Calculated properties

formula & symmetry & method & result \\
\hline
CaUSbO$_{2}$ & I4mm & r2SCAN & states at Fermi level with spin-orbit coupling 0.37 per eV per atom \\
Ti$_{2}$NbPt$_{3}$ & Imma & r2SCAN & states at Fermi level with spin-orbit coupling 0.67 per eV per atom; cohesive energy with spin-orbit coupling 6.06 eV/atom \\
LiThAlSi2 & I-4m2 & r2SCAN & states at Fermi level with spin-orbit coupling 0.31 per eV per atom \\
Nb$_{2}$SbO$_{6}$ & C2/c & r2SCAN & states at Fermi level with spin-orbit coupling 0.14 per eV per atom \\
NpAuGa & P6$_{3}$/mmc & r2SCAN & states at Fermi level with spin-orbit coupling 0.73 per eV per atom \\
Hf$_{2}$AuGa$_{2}$ & P4/mbm & r2SCAN & states at Fermi level with spin-orbit coupling 0.25 per eV per atom \\
La$_{2}$IrCu & P2$_{1}$/m & r2SCAN & states at Fermi level with spin-orbit coupling 0.70 per eV per atom; cohesive energy with spin-orbit coupling 5.03 eV/atom \\
Ni$_{5}$Pt$_{6}$As & Immm & r2SCAN & states at Fermi level with spin-orbit coupling 0.87 per eV per atom \\
SbP$_{2}$ & C2/m & r²SCAN+rVV10 & states at Fermi level with spin-orbit coupling 0.11 per eV per atom \\
CoCrI$_{6}$ & C2/c & r²SCAN+U+rVV10 & states at Fermi level with spin-orbit coupling 0.77 per eV per atom \\
Sr2Pd3AgBi4 & P-4m2 & r²SCAN+rVV10 & states at Fermi level with spin-orbit coupling 0.37 per eV per atom \\
Co$_{2}$PdPt$_{8}$ & C2/m & r2SCAN & states at Fermi level with spin-orbit coupling 0.97 per eV per atom \\